First-principles data

At the r²SCAN level, Y₈CAs₄S₃ in R3̄m shows a real permittivity ε′ at 633 nm of 6.0 and an imaginary permittivity ε″ at 633 nm of 5.8. At the r2SCAN+rVV10 level, Y3ScSe6 in R-3 shows a m_h (∥ ab) of 0.88 m0 and a m_h* (∥ c) of 1.1 m0. According to r²SCAN, Ca4AgGa3 in Pmm2 (remark: metallic, and in good metals electrons carry most of the heat) has a B/G ratio of 1.80, a longitudinal speed of sound of 4.21 km/s, a shear-wave speed c_s of 2.38 km/s, a v_m of 2.64 km/s, a Debye temperature T_D of 265 K and a glass limit of κ_lat of 0.56 W/mK. According to r2SCAN+U+rVV10, CsSn₂VBr₈ in P1̄ has a ΔH_f of -1.12 eV/atom.